Computed values

- InSnCrF6 (P3): MS1 calculated band gap 2.8 eV
- trigonal BaLaAu2Sn2 (11-20) (P-3m1), slab thickness = 7.2 Å: HSE06 hybrid DFT calculated band gap 0.0 eV
- Fe2Co2Ge, (0001)-oriented slab, around 12 Å in thickness, indices relative to the ordered structure's axes, outermost Fe exchanged for Ru: HSE06 hybrid DFT calculated band gap 0.0 eV
- trigonal IrCo (P-3m1): TM calculated band gap 0.0 eV
- rhombohedral MgYPd4Sn2 (11-20) (R-3m), slab thickness = 4.6 Å: HSE06 hybrid DFT calculated band gap 0.0 eV
- monoclinic InAl2GaP3As (Pm): HSE12 calculated band gap 2.4 eV
- rhombohedral AuAlS2 (11-20) (R-3m), slab thickness = 12.3 Å: HSE06 hybrid DFT calculated band gap 2.7 eV
- Ir2Co2NiAl5 (P2/m): HISS calculated band gap 0.0 eV
- monoclinic MnFe3Al2B4 (Cm): DFT (PBEsol) calculated band gap 0.0 eV
- orthorhombic Ba2CuO3 (Immm): PBEsol+DMFT calculated band gap 0.0 eV
- monoclinic PdSnS4 (P2/m), 2D sheet, 2L: HSE12s calculated band gap 1.6 eV
- monoclinic SrMg3Cu (P2_1/m): HSE06 hybrid DFT calculated band gap 0.0 eV